Relaxed structures from a DFT study of In on Al's site at the As core of the 30° Shockley partial in AlAs (F-43m)

They can include metastable forms and reference structures, such as a clean host or a free molecule. Learned potentials proposed many of the starting structures, and made any amorphous part.

The defect in the dipole's cell (Al287As288In), relaxed in r2SCAN:
576
Lattice="21.4726 -19.6914 0.9582 20.3661 19.6914 -0.876 0 0 16.0645" pbc="T T T"
As 12.513 9.429 -0.38
Al 14.852 10.236 -0.256
Al 28.768 10.233 -0.314
As 17.217 6.143 -0.207
As 24.185 6.131 -0.177
Al 26.498 6.944 -0.232
Al 19.543 6.952 -0.174
As 19.513 9.41 -0.187
As 26.464 9.401 -0.235
Al 21.834 10.223 -0.183
As 14.877 12.697 -0.229
Al 17.21 13.512 -0.154
Al 24.146 13.497 -0.178
Al 24.257 3.674 -0.12
As 21.833 12.681 -0.147
As 17.275 15.971 -0.065
As 24.167 15.956 -0.101
Al 15.259 0.415 0.023
Al 22.07 0.399 0.029
Al 19.607 16.806 -0.042
Al 26.909 -2.86 0.223
Al 13.023 -2.951 0.268
As 29.341 -6.946 0.381
As 31.692 -3.595 0.369
Al 10.744 -6.313 0.464
Al 31.67 -6.078 0.472
As 10.778 -3.902 0.466
As 8.4 -7.017 0.593
Al 6.097 -2.9 0.712
Al 34.047 -2.818 0.826
As 6.126 -0.424 0.838
Al 3.892 0.448 0.95
As 41.278 -0.422 1.063
Al 38.978 0.41 1.128
As 34.211 -0.374 1.225
As 4.232 2.889 1.205
Al 6.592 3.691 1.27
As 6.652 6.152 1.371
Al 34.545 3.748 1.476
As 34.585 6.198 1.512
As 11.427 2.968 1.644
As 32.237 3.021 1.634
Al 8.995 6.948 1.55
Al 11.346 10.273 1.607
As 9.517 -0.654 1.742
As 13.718 6.169 1.706
Al 29.954 7.007 1.657
As 29.937 9.453 1.676
Al 13.776 3.716 1.777
Al 27.724 3.682 1.827
As 20.706 6.132 1.842
As 27.662 6.143 1.769
Al 23.024 6.945 1.831
Al 16.049 6.971 1.789
As 16.027 9.427 1.765
As 22.99 9.402 1.822
Al 18.355 10.235 1.819
Al 25.304 10.213 1.781
As 25.293 12.668 1.814
As 30.08 -0.428 1.918
As 18.456 2.861 1.891
As 25.42 2.858 1.893
Al 20.775 3.676 1.902
As 18.366 12.693 1.856
Al 20.689 13.511 1.872
Al 23.057 16.804 1.935
As 23.257 -0.422 2.038
Al 25.563 0.402 2.003
As 20.739 15.971 1.959
As 16.302 -0.415 2.104
In 11.842 0.429 2.118
Al 18.608 0.408 2.054
As 18.759 -16.818 2.208
Al 21.073 -15.987 2.169
As 21.143 -13.527 2.247
As 21.08 -3.692 2.182
Al 16.439 -2.873 2.213
Al 23.398 -2.876 2.183
Al 16.527 -12.693 2.308
Al 23.465 -12.707 2.254
As 16.532 -10.238 2.333
As 23.491 -10.246 2.282
Al 18.845 -9.423 2.286
Al 25.818 -9.429 2.324
As 18.823 -6.965 2.27
As 25.812 -6.969 2.296
Al 21.139 -6.149 2.251
As 14.139 -3.708 2.312
As 28.098 -3.687 2.271
Al 30.421 -2.829 2.306
Al 32.213 0.669 2.302
Al 14.181 -6.169 2.353
Al 28.139 -6.144 2.366
Al 9.549 -3.038 2.392
As 30.494 -10.267 2.466
Al 11.894 -9.454 2.465
As 11.88 -7.004 2.497
As 32.84 -6.941 2.512
Al 7.233 -6.217 2.613
Al 35.184 -6.155 2.727
As 7.24 -3.77 2.67
Al 7.467 0.416 2.729
As 35.24 -3.696 2.815
Al 37.594 -2.885 2.91
As 2.839 -0.423 2.974
Al 0.548 0.419 3.033
As 37.818 -0.43 3.114
Al 35.516 0.373 3.214
As 7.814 2.826 3.262
As 35.665 2.856 3.444
Al 33.432 6.994 3.54
Al 10.172 3.626 3.61
As 10.172 6.104 3.598
As 12.512 9.426 3.64
Al 31.143 3.823 3.675
As 31.102 6.257 3.662
Al 12.51 6.951 3.694
Al 28.779 10.243 3.7
As 14.939 2.858 3.828
As 28.887 2.859 3.824
As 17.212 6.135 3.812
As 24.191 6.135 3.837
Al 19.539 6.949 3.844
Al 26.502 6.956 3.781
As 19.515 9.409 3.829
As 26.47 9.414 3.78
Al 14.848 10.24 3.763
Al 21.837 10.226 3.834
As 14.869 12.704 3.79
Al 24.162 13.507 3.839
As 21.948 2.857 3.919
Al 17.275 3.677 3.88
Al 24.256 3.677 3.893
As 21.845 12.687 3.869
Al 17.203 13.513 3.866
As 24.215 15.973 3.914
As 26.689 -0.421 4.045
Al 22.096 0.403 4.034
Al 28.993 0.382 3.963
As 17.258 15.972 3.961
Al 19.588 16.804 3.979
As 19.798 -0.42 4.055
Al 15.128 0.412 4.107
As 22.221 -16.811 4.171
Al 17.6 -15.996 4.23
Al 24.55 -15.981 4.179
As 17.609 -3.698 4.216
As 24.576 -3.696 4.213
Al 19.916 -2.875 4.182
Al 26.898 -2.867 4.246
As 17.669 -13.531 4.3
As 24.626 -13.521 4.265
Al 19.983 -12.707 4.262
Al 26.959 -12.704 4.329
As 20.001 -10.245 4.291
As 26.995 -10.239 4.345
Al 22.321 -9.427 4.287
As 15.355 -6.979 4.344
As 22.306 -6.968 4.267
Al 17.663 -6.155 4.28
Al 24.631 -6.153 4.29
Al 12.973 -2.924 4.332
As 12.839 -0.479 4.348
As 13.069 -10.254 4.442
Al 15.376 -9.432 4.353
As 29.345 -6.941 4.398
As 31.707 -3.586 4.381
Al 29.329 -9.416 4.451
Al 10.688 -6.151 4.49
Al 31.675 -6.074 4.486
As 10.644 -3.658 4.499
As 8.393 -6.995 4.609
Al 6.171 -2.902 4.724
Al 34.085 -2.849 4.829
As 6.43 -0.435 4.818
Al 4.09 0.413 4.944
Al 32.283 0.668 4.89
As 41.212 -0.424 5.094
Al 38.916 0.412 5.165
As 4.264 2.871 5.213
As 34.422 -0.442 5.259
Al 6.611 3.68 5.268
As 6.661 6.145 5.376
Al 34.568 3.753 5.477
As 34.593 6.202 5.53
Al 8.997 6.954 5.568
Al 11.345 10.275 5.624
As 11.394 2.787 5.697
As 32.28 2.999 5.654
As 13.693 6.122 5.726
Al 29.948 7.015 5.687
As 29.935 9.459 5.697
Al 13.738 3.656 5.807
Al 27.714 3.686 5.816
As 27.657 6.147 5.782
Al 16.029 6.946 5.804
Al 23.027 6.946 5.846
As 16.018 9.408 5.779
As 22.992 9.403 5.838
Al 18.348 10.225 5.834
Al 25.307 10.213 5.799
As 25.294 12.669 5.836
As 18.465 2.862 5.904
As 25.412 2.859 5.906
Al 20.782 3.677 5.917
As 20.71 6.134 5.857
As 18.366 12.685 5.868
Al 20.689 13.508 5.884
Al 23.063 16.808 5.937
As 30.277 -0.362 5.961
Al 18.645 0.409 6.049
Al 25.53 0.402 6.034
As 20.745 15.969 5.964
As 16.357 -0.426 6.078
As 23.233 -0.424 6.066
As 18.744 -16.817 6.225
Al 21.062 -15.985 6.187
As 21.078 -3.694 6.204
Al 16.448 -2.883 6.217
Al 23.394 -2.877 6.203
As 21.139 -13.525 6.263
Al 16.533 -12.69 6.323
Al 23.46 -12.699 6.271
As 23.492 -10.239 6.298
Al 18.846 -9.423 6.305
Al 25.82 -9.421 6.343
As 18.822 -6.965 6.292
As 25.82 -6.959 6.312
Al 21.139 -6.151 6.27
As 14.156 -3.739 6.311
As 28.123 -3.665 6.283
Al 30.452 -2.792 6.318
Al 11.66 0.399 6.329
As 16.534 -10.235 6.354
Al 11.893 -9.459 6.449
As 11.883 -7.011 6.445
Al 14.192 -6.19 6.362
Al 28.15 -6.128 6.381
As 30.494 -10.264 6.484
As 32.836 -6.939 6.53
Al 7.236 -6.218 6.641
Al 9.54 -3.013 6.636
As 7.233 -3.771 6.724
Al 35.18 -6.154 6.754
As 35.227 -3.694 6.857
Al 37.578 -2.878 6.938
As 2.868 -0.416 6.919
Al 0.569 0.42 7.001
Al 7.368 0.442 6.959
As 37.767 -0.42 7.173
As 9.539 -0.606 7.27
Al 35.466 0.434 7.303
As 7.779 2.863 7.299
As 35.664 2.892 7.473
Al 10.165 3.614 7.628
As 10.171 6.093 7.606
Al 33.426 7.001 7.555
Al 31.121 3.76 7.666
As 31.111 6.211 7.668
Al 12.506 6.947 7.708
As 12.512 9.422 7.654
Al 28.769 10.235 7.719
As 14.965 2.858 7.842
As 28.854 2.885 7.83
As 17.216 6.141 7.826
Al 26.498 6.946 7.8
As 19.513 9.409 7.845
As 26.465 9.403 7.797
Al 14.85 10.231 7.777
Al 21.834 10.223 7.85
As 14.876 12.694 7.803
Al 29.03 0.435 7.913
As 21.947 2.856 7.938
Al 17.287 3.686 7.892
Al 24.258 3.675 7.912
As 24.186 6.132 7.856
Al 19.542 6.952 7.859
As 21.835 12.682 7.886
Al 17.209 13.51 7.879
Al 24.148 13.498 7.855
As 24.171 15.958 7.932
As 26.729 -0.41 8.031
As 17.275 15.969 7.968
Al 19.606 16.805 7.99
As 19.773 -0.418 8.088
Al 15.246 0.417 8.08
Al 22.078 0.4 8.064
As 22.227 -16.812 8.177
Al 24.558 -15.984 8.183
As 17.598 -3.695 8.239
As 24.586 -3.69 8.226
Al 19.907 -2.874 8.201
As 13.004 -0.465 8.193
Al 17.607 -15.99 8.254
As 17.672 -13.528 8.318
As 24.628 -13.524 8.272
Al 19.985 -12.705 8.281
Al 26.962 -12.715 8.338
As 20.006 -10.245 8.308
Al 22.325 -9.425 8.304
As 22.313 -6.966 8.283
Al 17.655 -6.154 8.3
Al 24.636 -6.148 8.305
Al 13.019 -2.931 8.325
Al 26.909 -2.86 8.255
As 26.995 -10.248 8.36
Al 15.367 -9.434 8.373
As 15.345 -6.979 8.371
As 29.34 -6.945 8.415
As 31.692 -3.595 8.402
As 13.049 -10.234 8.458
Al 29.327 -9.42 8.467
Al 10.745 -6.311 8.499
Al 31.67 -6.078 8.505
As 10.78 -3.898 8.505
As 8.402 -7.014 8.626
Al 6.103 -2.9 8.744
Al 34.046 -2.818 8.858
As 6.149 -0.426 8.88
Al 3.909 0.445 8.988
As 41.278 -0.423 9.095
Al 38.977 0.41 9.161
As 4.235 2.888 9.237
As 34.211 -0.375 9.257
Al 6.594 3.69 9.302
As 6.652 6.15 9.403
Al 34.545 3.747 9.508
As 34.585 6.196 9.544
Al 8.998 6.94 9.583
Al 11.345 10.269 9.64
As 11.438 2.82 9.692
As 32.237 3.02 9.666
As 13.705 6.14 9.739
Al 29.955 7.007 9.689
As 29.938 9.453 9.709
As 9.595 -0.616 9.799
Al 13.762 3.68 9.814
As 27.663 6.143 9.802
Al 16.038 6.955 9.821
As 16.021 9.414 9.798
Al 25.307 10.217 9.814
As 25.299 12.674 9.846
As 18.458 2.861 9.923
As 25.421 2.859 9.925
Al 20.777 3.676 9.934
Al 27.725 3.682 9.859
As 20.707 6.133 9.874
Al 23.025 6.947 9.864
As 22.992 9.405 9.854
Al 18.35 10.229 9.851
As 18.364 12.689 9.888
Al 20.687 13.508 9.904
As 30.08 -0.428 9.951
Al 25.568 0.403 10.036
As 20.739 15.969 9.991
Al 23.058 16.803 9.967
As 16.313 -0.417 10.14
As 23.264 -0.422 10.071
Al 11.785 0.406 10.099
Al 18.615 0.408 10.089
As 18.759 -16.819 10.24
Al 21.073 -15.987 10.201
As 21.086 -3.694 10.215
Al 16.443 -2.875 10.247
Al 23.402 -2.876 10.216
As 21.142 -13.527 10.279
Al 16.528 -12.697 10.34
Al 23.464 -12.707 10.286
As 23.49 -10.246 10.314
Al 18.847 -9.426 10.319
As 18.827 -6.969 10.303
As 25.811 -6.968 10.328
Al 21.142 -6.151 10.284
As 14.145 -3.714 10.348
As 28.097 -3.685 10.303
Al 30.421 -2.829 10.338
Al 32.213 0.669 10.334
As 16.535 -10.243 10.366
Al 25.816 -9.428 10.356
Al 14.184 -6.174 10.387
Al 28.138 -6.142 10.398
Al 9.565 -3.018 10.432
As 30.494 -10.273 10.498
Al 11.895 -9.455 10.497
As 11.882 -7.007 10.53
As 32.839 -6.943 10.544
Al 7.24 -6.207 10.646
As 7.253 -3.755 10.702
Al 35.183 -6.157 10.759
As 35.239 -3.697 10.847
Al 7.496 0.417 10.769
Al 37.593 -2.886 10.942
As 2.839 -0.423 11.003
As 37.816 -0.431 11.145
Al 0.547 0.419 11.063
Al 35.515 0.373 11.246
As 7.816 2.828 11.295
As 35.664 2.855 11.476
Al 10.185 3.597 11.631
As 10.179 6.081 11.62
Al 33.432 6.992 11.572
Al 31.143 3.823 11.707
As 31.102 6.256 11.694
Al 12.509 6.943 11.724
As 12.512 9.419 11.671
Al 28.779 10.244 11.732
As 17.211 6.133 11.843
Al 26.503 6.957 11.813
As 26.471 9.415 11.812
Al 14.847 10.235 11.794
As 14.868 12.7 11.822
As 14.942 2.856 11.862
As 28.888 2.859 11.856
Al 17.276 3.675 11.913
Al 24.257 3.678 11.925
As 24.191 6.136 11.869
Al 19.538 6.948 11.876
As 19.514 9.408 11.861
Al 21.836 10.226 11.866
As 21.846 12.687 11.901
Al 17.201 13.511 11.898
Al 24.163 13.508 11.871
As 24.216 15.974 11.945
Al 28.994 0.382 11.996
As 21.949 2.858 11.951
As 17.257 15.97 11.993
Al 19.587 16.803 12.01
As 19.807 -0.421 12.084
As 26.691 -0.42 12.079
Al 15.086 0.407 12.111
Al 22.103 0.403 12.066
As 22.221 -16.811 12.203
Al 24.55 -15.981 12.21
As 17.614 -3.701 12.248
As 24.577 -3.696 12.247
Al 19.919 -2.876 12.213
As 12.747 -0.432 12.221
Al 17.6 -15.997 12.263
As 17.669 -13.532 12.334
As 24.625 -13.521 12.297
Al 19.982 -12.708 12.295
As 20.002 -10.246 12.325
Al 22.322 -9.427 12.32
As 22.307 -6.968 12.301
Al 17.666 -6.157 12.312
Al 24.631 -6.153 12.323
Al 12.959 -2.888 12.337
Al 26.899 -2.867 12.279
Al 26.957 -12.704 12.359
As 26.994 -10.239 12.376
Al 15.378 -9.439 12.384
As 15.361 -6.987 12.373
As 29.344 -6.941 12.428
As 31.706 -3.586 12.413
As 13.07 -10.257 12.474
Al 29.328 -9.415 12.479
Al 10.69 -6.153 12.522
Al 31.675 -6.073 12.518
As 10.647 -3.663 12.534
As 8.394 -6.994 12.641
Al 6.171 -2.898 12.755
As 6.428 -0.431 12.845
Al 34.084 -2.849 12.861
Al 32.283 0.668 12.923
Al 4.088 0.415 12.973
As 41.208 -0.424 13.123
Al 38.914 0.412 13.196
As 4.263 2.872 13.244
As 34.422 -0.442 13.291
Al 6.608 3.682 13.299
As 6.661 6.146 13.406
Al 34.568 3.753 13.509
As 34.593 6.201 13.563
Al 8.998 6.953 13.585
As 11.39 2.792 13.731
As 32.28 2.999 13.686
Al 29.948 7.015 13.719
As 29.935 9.458 13.728
Al 11.345 10.275 13.652
Al 13.737 3.656 13.84
Al 27.714 3.686 13.848
As 13.693 6.122 13.759
As 27.657 6.146 13.814
Al 16.029 6.946 13.836
As 16.018 9.408 13.811
Al 25.306 10.212 13.831
As 18.464 2.862 13.936
As 25.412 2.859 13.938
Al 20.781 3.677 13.949
As 20.709 6.133 13.888
Al 23.027 6.945 13.878
As 22.991 9.402 13.87
Al 18.348 10.224 13.866
As 18.366 12.685 13.899
As 25.292 12.667 13.868
Al 20.688 13.508 13.916
As 30.278 -0.362 13.994
As 20.743 15.969 13.995
Al 23.06 16.808 13.968
As 16.347 -0.424 14.076
As 23.234 -0.424 14.1
Al 18.638 0.408 14.064
Al 25.53 0.403 14.068
Al 21.061 -15.985 14.219
As 21.078 -3.694 14.238
Al 16.444 -2.881 14.241
Al 23.394 -2.877 14.236
As 18.744 -16.817 14.258
As 21.138 -13.525 14.296
Al 23.46 -12.699 14.303
As 23.492 -10.239 14.33
Al 18.846 -9.422 14.338
As 18.823 -6.965 14.325
As 25.82 -6.959 14.345
Al 21.139 -6.151 14.304
As 14.152 -3.736 14.309
As 28.124 -3.665 14.316
Al 11.645 0.388 14.289
Al 16.533 -12.69 14.357
As 16.534 -10.235 14.388
Al 25.82 -9.421 14.375
Al 14.191 -6.188 14.379
Al 28.15 -6.128 14.413
Al 30.452 -2.792 14.351
As 30.494 -10.264 14.508
Al 11.894 -9.461 14.48
As 11.884 -7.014 14.475
As 32.836 -6.939 14.56
Al 7.233 -6.22 14.674
Al 9.532 -3.016 14.662
Al 35.18 -6.154 14.785
As 7.227 -3.773 14.756
As 35.227 -3.694 14.889
As 2.86 -0.415 14.944
Al 37.578 -2.878 14.97
Al 0.564 0.421 15.029
Al 7.359 0.442 14.986
As 37.767 -0.419 15.206
As 9.527 -0.612 15.281
Al 35.466 0.434 15.336
As 7.773 2.865 15.33
As 35.664 2.893 15.505
Al 10.149 3.647 15.64
As 10.167 6.118 15.628
Al 33.426 7.002 15.587
Al 31.121 3.76 15.698
As 31.111 6.211 15.7
Al 12.508 6.956 15.738
Al 29.029 0.435 15.946
As 14.963 2.859 15.876
As 28.853 2.885 15.862
Al 17.285 3.687 15.924
As 21.945 2.855 15.97
As 13.043 -0.508 16.087
As 19.761 -0.417 16.112
As 26.728 -0.411 16.065
As 22.226 -16.811 16.209
Al 24.556 -15.982 16.214
Al 19.902 -2.872 16.231
Al 17.607 -15.989 16.287
As 24.629 -13.523 16.304
Al 19.985 -12.705 16.314
As 20.006 -10.244 16.341
Al 22.325 -9.425 16.337
As 22.312 -6.966 16.316
Al 17.651 -6.15 16.33
Al 24.636 -6.148 16.338
As 17.59 -3.691 16.267
As 24.585 -3.69 16.26
As 17.671 -13.526 16.352
Al 26.963 -12.714 16.369
As 26.996 -10.247 16.391
Al 15.365 -9.428 16.403
As 15.34 -6.971 16.397
As 13.049 -10.233 16.491
Al 29.328 -9.421 16.496
